Computed values

We ran r²SCAN+rVV10//rev-vdW-DF2 on the reaction cyclo[CH2CHCHCHCHCH]* → C6H6* + H* on Mo/N-terminated β-Mo2N(001) (remark: not checked against measurements) and found that its ΔE_rxn (species adsorbed separately) is -0.68 eV.

We ran ωB97X-D3(BJ) on the transition state for the gas-phase protolysis reaction Ga(C₂H₅)₃ + HCl → Ga(C₂H₅)₂Cl + C₂H₆ (singlet path) and found that its length of the breaking Ga–C bond is 2.10 Å, its Mayer bond order of the breaking Ga–C bond is 0.73, its length of the breaking H–Cl bond is 1.46 Å, its Mayer bond order of the breaking H–Cl bond is 0.61, its interatomic distance R(Ga-Cl) of the incipient bond is 2.60 Å and its Mayer bond order of the developing gallium–chlorine bond is 0.34.